First-principles data

compound	case	theory	remark	A_iso(¹¹⁵In) [MHz]	smallest-magnitude principal value of the ¹¹⁵In hyperfine tensor [MHz]	principal value of A(¹¹⁵In) with the second-largest magnitude [MHz]	principal hyperfine parameter Aii of ¹¹⁵In (largest in magnitude) [MHz]
a-InGaZnO4	In atom (neighbours O at 2.10, 2.11, 2.12, 2.15 and 2.21 Å; nearest metal Ga at 3.00 Å; 2.42 Å from the defect) at an O vacancy (charge +1; the missing O was bonded to 2 In and 2 Zn; nearest metals In at 2.1 Å, Zn at 2.4 Å, In at 2.4 Å, Zn at 2.8 Å and Zn at 3.8 Å)	HSE06 on r2SCAN geometries	not checked against measurements; a learned potential made the glass; it may ionize in a larger cell; this method's Ga and In couplings were 30 to 70% too small in two measured radicals; the isotropic part lacks core polarization; this form is never the stable one in HSE06	197	192	193	206
amorphous In-Ga-O with In:Ga = 1:1	In atom (neighbours O at 2.07, 2.10, 2.13, 2.19, 2.20 and 2.30 Å; nearest metal In at 3.17 Å; 2.67 Å from the defect) at interstitial H (charge 0; as H on metal; nearest metals Ga at 1.9 Å, Ga at 2.5 Å, In at 2.7 Å, Ga at 2.7 Å and In at 2.7 Å)	r2SCAN	a learned potential made the glass; this method's Ga and In couplings were 30 to 70% too small in two measured radicals; the isotropic part lacks core polarization; this form is never the stable one in HSE06	-56.1	-55.6	-56.0	-56.7